First-principles data

HSE06 predicts that cryolite-type sodium hexafluorochromate(III) has a calculated E_g^dir of 6.01 eV, a mass per unit volume of 3.13 g/cm^3 and an E_hull (compound itself excluded from the hull) of -34 meV per atom.